Calculated properties

## Mg7Cd3Se2S8 [P3m1], temperature: 300
r2SCAN results
lattice thermal conductivity in its best direction at 300 K by the Boltzmann equation in r2SCAN: 11.51 W/(m K)
mean lattice thermal conductivity with one isotope of each element at 300 K by the Boltzmann equation in r2SCAN: 8.92 W/(m K)
share of the heat-carrying phonons' scattering that is by four-phonon collisions at 300 K by the Boltzmann equation in r2SCAN: 17.0 %
free path beyond which half of the heat is carried at 300 K by the Boltzmann equation in r2SCAN: 30.7 nm
lattice thermal conductivity along a at 300 K by the Boltzmann equation in r2SCAN: 11.51 W/(m K)
lattice thermal conductivity along b at 300 K by the Boltzmann equation in r2SCAN: 11.51 W/(m K)

## ScNb3O6 [P6322], temperature: 300
r2SCAN results
lattice thermal conductivity in its best direction at 300 K by the Boltzmann equation in r2SCAN: 33.37 W/(m K)
mean lattice thermal conductivity with one isotope of each element at 300 K by the Boltzmann equation in r2SCAN: 26.16 W/(m K)
share of the heat-carrying phonons' scattering that is by four-phonon collisions at 300 K by the Boltzmann equation in r2SCAN: 2.1 %
free path beyond which half of the heat is carried at 300 K by the Boltzmann equation in r2SCAN: 67.4 nm
lattice thermal conductivity along a at 300 K by the Boltzmann equation in r2SCAN: 33.37 W/(m K)
lattice thermal conductivity along b at 300 K by the Boltzmann equation in r2SCAN: 33.37 W/(m K)

## GaGeAs [Pmn21]
r²SCAN+rVV10 results
lattice thermal conductivity in its best direction at 300 K by the Boltzmann equation in r2SCAN: 38.48 W/(m K)

## IrSbAs [P21/c], temperature: 300
r²SCAN+rVV10 results
lattice thermal conductivity in its best direction at 300 K by the Boltzmann equation in r2SCAN: 26.53 W/(m K)
mean lattice thermal conductivity with one isotope of each element at 300 K by the Boltzmann equation in r2SCAN: 25.95 W/(m K)
share of the heat-carrying phonons' scattering that is by four-phonon collisions at 300 K by the Boltzmann equation in r2SCAN: 2.4 %
free path beyond which half of the heat is carried at 300 K by the Boltzmann equation in r2SCAN: 132.1 nm
lattice thermal conductivity along a at 300 K by the Boltzmann equation in r2SCAN: 25.32 W/(m K)
lattice thermal conductivity along b at 300 K by the Boltzmann equation in r2SCAN: 25.82 W/(m K)

## K2LiVO4 [P21/c], temperature: 300
r2SCAN results
lattice thermal conductivity in its best direction at 300 K by the Boltzmann equation in r2SCAN: 0.86 W/(m K)
mean lattice thermal conductivity with one isotope of each element at 300 K by the Boltzmann equation in r2SCAN: 0.78 W/(m K)
share of the heat-carrying phonons' scattering that is by four-phonon collisions at 300 K by the Boltzmann equation in r2SCAN: 29.0 %
free path beyond which half of the heat is carried at 300 K by the Boltzmann equation in r2SCAN: 2.4 nm
lattice thermal conductivity along a at 300 K by the Boltzmann equation in r2SCAN: 0.85 W/(m K)
lattice thermal conductivity along b at 300 K by the Boltzmann equation in r2SCAN: 0.86 W/(m K)

## Na4SnO4 [P-1]
r2SCAN results
lattice thermal conductivity in its best direction at 300 K by the Boltzmann equation in r2SCAN: 3.43 W/(m K)

## NaCoMnGeO6 [P312], temperature: 300
r2SCAN results
remark: without scattering by spins
lattice thermal conductivity in its best direction at 300 K by the Boltzmann equation in r2SCAN: 19.59 W/(m K)
mean lattice thermal conductivity with one isotope of each element at 300 K by the Boltzmann equation in r2SCAN: 13.74 W/(m K)
lattice thermal conductivity along a at 300 K by the Boltzmann equation in r2SCAN: 19.59 W/(m K)
lattice thermal conductivity along b at 300 K by the Boltzmann equation in r2SCAN: 19.59 W/(m K)
lattice thermal conductivity along c at 300 K by the Boltzmann equation in r2SCAN: 1.41 W/(m K)

## CaPt3O6 [Immm]
r2SCAN results
lattice thermal conductivity in its best direction at 300 K by the Boltzmann equation in r2SCAN: 12.74 W/(m K)
ratio of the lattice thermal conductivity to the linear expansion at 300 K in r2SCAN: 1.52 MW/m

## beryllium silicate [Pc], temperature: 300
r2SCAN results
lattice thermal conductivity in its best direction at 300 K by the Boltzmann equation in r2SCAN: 95.80 W/(m K)
mean lattice thermal conductivity with one isotope of each element at 300 K by the Boltzmann equation in r2SCAN: 78.10 W/(m K)
share of the heat-carrying phonons' scattering that is by four-phonon collisions at 300 K by the Boltzmann equation in r2SCAN: 1.6 %
free path beyond which half of the heat is carried at 300 K by the Boltzmann equation in r2SCAN: 150.6 nm
lattice thermal conductivity along a at 300 K by the Boltzmann equation in r2SCAN: 76.20 W/(m K)
lattice thermal conductivity along b at 300 K by the Boltzmann equation in r2SCAN: 60.34 W/(m K)

## Y3Au3Sb4 [I-43d], temperature: 300
r²SCAN+rVV10 results
lattice thermal conductivity in its best direction at 300 K by the Boltzmann equation in r2SCAN: 1.57 W/(m K)
mean lattice thermal conductivity with one isotope of each element at 300 K by the Boltzmann equation in r2SCAN: 1.61 W/(m K)
share of the heat-carrying phonons' scattering that is by four-phonon collisions at 300 K by the Boltzmann equation in r2SCAN: 5.0 %
free path beyond which half of the heat is carried at 300 K by the Boltzmann equation in r2SCAN: 51.0 nm
lattice thermal conductivity along a at 300 K by the Boltzmann equation in r2SCAN: 1.57 W/(m K)
lattice thermal conductivity along b at 300 K by the Boltzmann equation in r2SCAN: 1.57 W/(m K)

## PtSiS [Pca21], temperature: 300
r²SCAN+rVV10 results
lattice thermal conductivity in its best direction at 300 K by the Boltzmann equation in r2SCAN: 42.88 W/(m K)
mean lattice thermal conductivity with one isotope of each element at 300 K by the Boltzmann equation in r2SCAN: 38.16 W/(m K)
share of the heat-carrying phonons' scattering that is by four-phonon collisions at 300 K by the Boltzmann equation in r2SCAN: 3.9 %
free path beyond which half of the heat is carried at 300 K by the Boltzmann equation in r2SCAN: 213.0 nm
lattice thermal conductivity along a at 300 K by the Boltzmann equation in r2SCAN: 39.40 W/(m K)
lattice thermal conductivity along b at 300 K by the Boltzmann equation in r2SCAN: 28.92 W/(m K)

## AlTaO4 [Pbcn]
r2SCAN results
lattice thermal conductivity in its best direction at 300 K by the Boltzmann equation in r2SCAN: 14.09 W/(m K)
ratio of the lattice thermal conductivity to the linear expansion at 300 K in r2SCAN: 2.57 MW/m

## antiferroelectric lead magnesium tungstate, temperature: 300
r2SCAN results
lattice thermal conductivity in its best direction at 300 K by the Boltzmann equation in r2SCAN: 1.48 W/(m K)
mean lattice thermal conductivity with one isotope of each element at 300 K by the Boltzmann equation in r2SCAN: 1.18 W/(m K)
share of the heat-carrying phonons' scattering that is by four-phonon collisions at 300 K by the Boltzmann equation in r2SCAN: 14.0 %
free path beyond which half of the heat is carried at 300 K by the Boltzmann equation in r2SCAN: 6.5 nm
lattice thermal conductivity along a at 300 K by the Boltzmann equation in r2SCAN: 0.89 W/(m K)
lattice thermal conductivity along b at 300 K by the Boltzmann equation in r2SCAN: 1.48 W/(m K)

## Mg2HgZnSe4 [I-42m]
r²SCAN+rVV10 results
lattice thermal conductivity in its best direction at 300 K by the Boltzmann equation in r2SCAN: 2.49 W/(m K)

## CuAu3Ga2Al2Te8 [P2]
r2SCAN results
lattice thermal conductivity in its best direction at 300 K by the Boltzmann equation in r2SCAN: 0.42 W/(m K)

## Zn2Sb3As [P21/c], temperature: 300
r2SCAN results
lattice thermal conductivity in its best direction at 300 K by the Boltzmann equation in r2SCAN: 7.39 W/(m K)
mean lattice thermal conductivity with one isotope of each element at 300 K by the Boltzmann equation in r2SCAN: 5.71 W/(m K)
share of the heat-carrying phonons' scattering that is by four-phonon collisions at 300 K by the Boltzmann equation in r2SCAN: 10.0 %
free path beyond which half of the heat is carried at 300 K by the Boltzmann equation in r2SCAN: 125.8 nm
lattice thermal conductivity along a at 300 K by the Boltzmann equation in r2SCAN: 4.64 W/(m K)
lattice thermal conductivity along b at 300 K by the Boltzmann equation in r2SCAN: 5.09 W/(m K)

## pyrite-type NiSe2 [Pa-3], temperature: 300
r2SCAN results
remark: without scattering by spins
lattice thermal conductivity in its best direction at 300 K by the Boltzmann equation in r2SCAN: 9.23 W/(m K)
mean lattice thermal conductivity with one isotope of each element at 300 K by the Boltzmann equation in r2SCAN: 10.04 W/(m K)
lattice thermal conductivity along a at 300 K by the Boltzmann equation in r2SCAN: 9.23 W/(m K)
lattice thermal conductivity along b at 300 K by the Boltzmann equation in r2SCAN: 9.23 W/(m K)
lattice thermal conductivity along c at 300 K by the Boltzmann equation in r2SCAN: 9.23 W/(m K)

## lanthanum oxytelluride [P-3m1], temperature: 300
r2SCAN results
lattice thermal conductivity in its best direction at 300 K by the Boltzmann equation in r2SCAN: 8.89 W/(m K)
mean lattice thermal conductivity with one isotope of each element at 300 K by the Boltzmann equation in r2SCAN: 8.15 W/(m K)
share of the heat-carrying phonons' scattering that is by four-phonon collisions at 300 K by the Boltzmann equation in r2SCAN: 6.0 %
free path beyond which half of the heat is carried at 300 K by the Boltzmann equation in r2SCAN: 35.2 nm
lattice thermal conductivity along a at 300 K by the Boltzmann equation in r2SCAN: 7.59 W/(m K)
lattice thermal conductivity along b at 300 K by the Boltzmann equation in r2SCAN: 7.59 W/(m K)

## MgW6O12 [R3], temperature: 300
r2SCAN results
lattice thermal conductivity in its best direction at 300 K by the Boltzmann equation in r2SCAN: 15.21 W/(m K)
mean lattice thermal conductivity with one isotope of each element at 300 K by the Boltzmann equation in r2SCAN: 10.75 W/(m K)
share of the heat-carrying phonons' scattering that is by four-phonon collisions at 300 K by the Boltzmann equation in r2SCAN: 2.0 %
free path beyond which half of the heat is carried at 300 K by the Boltzmann equation in r2SCAN: 185.3 nm
lattice thermal conductivity along a at 300 K by the Boltzmann equation in r2SCAN: 8.46 W/(m K)
lattice thermal conductivity along b at 300 K by the Boltzmann equation in r2SCAN: 8.46 W/(m K)

## MgPtO3 [R3c], temperature: 300
r2SCAN results
lattice thermal conductivity in its best direction at 300 K by the Boltzmann equation in r2SCAN: 45.52 W/(m K)
mean lattice thermal conductivity with one isotope of each element at 300 K by the Boltzmann equation in r2SCAN: 40.28 W/(m K)
share of the heat-carrying phonons' scattering that is by four-phonon collisions at 300 K by the Boltzmann equation in r2SCAN: 2.6 %
free path beyond which half of the heat is carried at 300 K by the Boltzmann equation in r2SCAN: 131.1 nm
lattice thermal conductivity along a at 300 K by the Boltzmann equation in r2SCAN: 36.69 W/(m K)
lattice thermal conductivity along b at 300 K by the Boltzmann equation in r2SCAN: 36.69 W/(m K)

## BeNb2SiO8 [I-4m2], temperature: 300
r2SCAN results
lattice thermal conductivity in its best direction at 300 K by the Boltzmann equation in r2SCAN: 10.96 W/(m K)
mean lattice thermal conductivity with one isotope of each element at 300 K by the Boltzmann equation in r2SCAN: 10.15 W/(m K)
share of the heat-carrying phonons' scattering that is by four-phonon collisions at 300 K by the Boltzmann equation in r2SCAN: 5.4 %
free path beyond which half of the heat is carried at 300 K by the Boltzmann equation in r2SCAN: 31.4 nm
lattice thermal conductivity along a at 300 K by the Boltzmann equation in r2SCAN: 10.96 W/(m K)
lattice thermal conductivity along b at 300 K by the Boltzmann equation in r2SCAN: 10.96 W/(m K)

## gallium monoxide [Imm2], temperature: 300
r2SCAN results
lattice thermal conductivity in its best direction at 300 K by the Boltzmann equation in r2SCAN: 42.65 W/(m K)
mean lattice thermal conductivity with one isotope of each element at 300 K by the Boltzmann equation in r2SCAN: 32.83 W/(m K)
share of the heat-carrying phonons' scattering that is by four-phonon collisions at 300 K by the Boltzmann equation in r2SCAN: 11.0 %
free path beyond which half of the heat is carried at 300 K by the Boltzmann equation in r2SCAN: 75.0 nm
lattice thermal conductivity along a at 300 K by the Boltzmann equation in r2SCAN: 42.65 W/(m K)
lattice thermal conductivity along b at 300 K by the Boltzmann equation in r2SCAN: 22.35 W/(m K)

## GeSiS3 [P21/c]
r²SCAN+rVV10 results
lattice thermal conductivity in its best direction at 300 K by the Boltzmann equation in r2SCAN: 3.44 W/(m K)

## 27R-silicon carbide
r2SCAN results
lattice thermal conductivity in its best direction at 300 K by the Boltzmann equation in r2SCAN: 398.86 W/(m K)